Calculated properties

According to DFT-r2SCAN, interfacial Mg in the Cu(111)/bcc-Ta(110) coincidence-lattice supercell (one solute atom per 0.78 nm², with Ta strained 3.1% and -2.7% to fit a 14:10 surface-cell match at 10.2° rotation) (remark: not checked against measurements; an idealized interface, with no sites tried inside the Ta; the conductor would break within itself first) has a surface segregation energy, substitutional solute in bulk Cu to the Cu fracture surface, negative if bound of -0.58 eV. At the DFT-r2SCAN level, Al at the Cu(111)/TaN(0001) coincidence interface with Ta-terminated WC-type TaN (one solute per 0.66 nm² of interface, lattice-matched at 4:3 surface cells with a 30° twist, mismatch strain of -0.6% and -0.6% taken up by TaN) (remark: not checked against measurements; an idealized interface, with no sites tried inside the TaN; the host has moments that may be an artifact; the conductor would break within itself first) shows an E_seg,FS (solute, bulk Cu substitutional site to TaN fracture surface, negative if bound) of 0.40 eV.